Q: What does transition-state theory on rev-vdW-DF2//r2SCAN+rVV10 give for the reaction SiMe2(NMe2)2 → SiMe2(NMe2)* + NMe2* (SiMe2(NMe2)2 = bis(dimethylamino)dimethylsilane) on model Ru native oxide: disordered RuO2 overlayer on Ru(0001), 3.8 OH per nm² (1.57 nm² cell, gas at 10 Pa) (remark: this method missed its lab check on sticking probabilities; includes a change of the surface's moments; includes a rearrangement of the surface; its electronic state is in doubt; one patch of a glass that a learned potential made; with estimated vibrations)?
A: The log10 of the site-normalised net rate (s⁻¹) at 150 °C, parallel reactions not considered is -2.8, the log10 of the site-normalised net rate (s⁻¹) at 250 °C, parallel reactions not considered is -2.6, the log10 of the site-normalised net rate (s⁻¹) at 350 °C, parallel reactions not considered is -2.5 and the log10 of the site-normalised net rate (s⁻¹) at 450 °C, parallel reactions not considered is -2.6.

Q: What does LAK + Boltzmann transport with a constant relaxation time give for AuCu3-type LaTl3 (r2SCAN structure) (remark: the same calculation in r2SCAN missed its lab check on Hall coefficients for a constant mean free path; the mean Hall coefficient's sign depends on the scattering that is assumed)?
A: The normal Hall coefficient at 295 K (low field, negative for n-type conduction) is -3.17 ×10⁻¹⁰ m³/C.